Task: estimate the r²SCAN+rVV10 result for Sr<sub>2</sub>AgBiS<sub>4</sub> (space group P2/m, monoclinic).
Answer: nearest-neighbour bond length d(Bi–S) 2.82 Å, nearest-neighbour bond length d(Ag–S) 2.87 Å and nearest-neighbour bond length d(Sr–S) 2.94 Å

Q: What does DFT (r2SCAN) give for SrAg<sub>5</sub> (space group P6/mmm, hexagonal)?
A: The nearest-neighbour spacing d(Ag–Ag) is 2.83 Å and the nearest-neighbour bond length d(Sr–Ag) is 3.29 Å.

Task: estimate the DFT (r2SCAN) result for Sc<sub>6</sub>NiSb<sub>2</sub> (space group P-62m, hexagonal).
Answer: nearest-neighbour bond length d(Sc–Ni) 2.65 Å and nearest-neighbour bond length d(Sc–Sb) 3.01 Å

Task: estimate the r²SCAN+rVV10 result for Mg<sub>5</sub>Bi<sub>2</sub> (space group C2/c, monoclinic).
Answer: nearest-neighbour bond length d(Mg–Bi) 3.02 Å

Q: What does DFT (r2SCAN) give for DyMg<sub>3</sub> (space group Fm-3m, cubic)?
A: The nearest-neighbour bond length d(Dy–Mg) is 3.16 Å and the nearest-neighbour spacing d(Mg–Mg) is 3.16 Å.

Q: What does r²SCAN+rVV10 give for Ta3Te2S4 (space group P3m1)?
A: The nearest-neighbour bond length d(Ta–S) is 2.48 Å and the nearest-neighbour bond length d(Ta–Te) is 2.78 Å.

Task: estimate the DFT (r2SCAN) result for LaIn<sub>2</sub> (space group Fd-3m, cubic).
Answer: nearest-neighbour spacing d(In–In) 3.07 Å and nearest-neighbour bond length d(La–In) 3.60 Å

Task: estimate the r²SCAN+rVV10 result for ordered SrTe<sub>0.25</sub>S<sub>0.75</sub> (space group R-3m, rhombohedral).
Answer: nearest-neighbour bond length d(Sr–S) 3.04 Å and nearest-neighbour bond length d(Sr–Te) 3.25 Å

Q: What does r²SCAN+rVV10 give for NdSb<sub>2</sub> (space group Cmce, orthorhombic)?
A: The nearest-neighbour spacing d(Sb–Sb) is 2.82 Å and the nearest-neighbour bond length d(Nd–Sb) is 3.15 Å.

Task: estimate the DFT (r2SCAN) result for Ca<sub>2</sub>TiPd<sub>3</sub>Sb<sub>4</sub> (space group P-4m2, tetragonal).
Answer: nearest-neighbour bond length d(Pd–Sb) 2.62 Å, nearest-neighbour bond length d(Ti–Sb) 2.73 Å and nearest-neighbour bond length d(Ca–Pd) 3.38 Å

Q: What does DFT (r2SCAN) give for ordered K<sub>0.2</sub>Na<sub>0.8</sub>H (space group C2/m, monoclinic)?
A: The nearest-neighbour bond length d(Na–H) is 2.33 Å and the nearest-neighbour bond length d(K–H) is 2.64 Å.

Q: What does r²SCAN+rVV10 give for CH<sub>2</sub>N<sub>5</sub>Rb (space group Pnma, orthorhombic)?
A: The nearest-neighbour bond length d(N–H) is 1.02 Å, the nearest-neighbour spacing d(N–N) is 1.30 Å, the nearest-neighbour bond length d(C–N) is 1.34 Å and the nearest-neighbour bond length d(Rb–N) is 3.06 Å.

Task: estimate the r²SCAN+rVV10 result for FrPmSe<sub>2</sub> (space group R-3m, rhombohedral).
Answer: nearest-neighbour bond length d(Pm–Se) 2.96 Å and nearest-neighbour bond length d(Fr–Se) 3.65 Å

Task: estimate the DFT (r2SCAN) result for Ti<sub>3</sub>Ga<sub>2</sub>Al (space group Cmmm, orthorhombic).
Answer: nearest-neighbour bond length d(Ga–Al) 2.78 Å, nearest-neighbour spacing d(Ti–Ti) 2.78 Å and nearest-neighbour bond length d(Ti–Ga) 2.79 Å

Q: What does DFT (r2SCAN) give for CaPd<sub>3</sub>Rh<sub>4</sub>O<sub>12</sub> (space group Im-3, cubic)?
A: The nearest-neighbour bond length d(Pd–O) is 1.99 Å, the nearest-neighbour bond length d(Rh–O) is 2.00 Å and the nearest-neighbour bond length d(Ca–O) is 2.62 Å.

Task: estimate the r²SCAN+U result for NaNiPdO4 (space group Imma).
Answer: nearest-neighbour bond length d(Ni–O) 1.92 Å, nearest-neighbour bond length d(Pd–O) 2.01 Å and nearest-neighbour bond length d(Na–O) 2.15 Å